Simulation summary

RbNiH (Cmcm) / GGA-PBEsol / volume per atom: 21 Å³ per atom
Cs2SrCaH6 (Fm-3m) / HSE06+BSE / refractive index n at 589 nm with electron-hole interaction: 2.111
Mg₂SSe (P4̄m2), +1.5% biaxial strain in the (100) plane, other dimensions held / M05 / calculated direct gap Eg,dir: 5.127 eV
SrMg₂BiSb (Cmcm) / optB88-vdW (remark: doubtful) / average electron effective mass: 0.29 m_e
Mg₂HgO₃ (Cmcm) / AM05 / density of electronic states g(E) within roughly 0.4 eV on either side of the Fermi level: 0.055 states/eV per atom
SrZnAsF (P4/nmm) / DD-RSH-CAM / calculated bandgap energy: 2.0 eV
HfTiO₄ (I4₁/amd) / PET-OMAD-S (machine-learned potential) / isotropic shear modulus μ (Hill approximation): 48.93 GPa / Young's modulus (Voigt–Reuss–Hill average): 135.8 GPa / elastic stiffness c11: 334.8 GPa / elastic stiffness c12: 119.3 GPa / elastic stiffness c13: 134.4 GPa / elastic stiffness c33: 366.3 GPa
ScHgGaAl (Pmmm) / HISS / volume per atom: 18 Å³ per atom
NaBO₂ (Cmc2₁), +3% uniaxial strain along [010] / r²SCAN / lowest ω_opt(Γ) (< 0 if imaginary): 53.10 cm^-1
BaCaAg₂As₂ (P3̄m1), +2% biaxial strain in the (11-20) plane / LDA+SOC / strain energy per atom: 6.284 meV per atom / direction-averaged in-plane stress σip (positive for tension): 2.113 GPa
rhombohedral BiFeO3 (R3c), -2% biaxial strain in the (0001) plane / GGA-PBEsol (remark: without LO-TO splitting) / highest-frequency Γ mode without LO–TO splitting: 584 cm^-1 [experiment: unstrained BiFeO3 (R3c): highest zone-centre phonon = 598.84 cm⁻¹ (E mode, highest Raman-active mode)]
LaNiSi2 (R3m) / r²SCAN / ρ0λ within the basal plane: 16.91 10⁻¹⁶ Ω m² / ρ0 × λ (∥ c): 20.88 10⁻¹⁶ Ω m²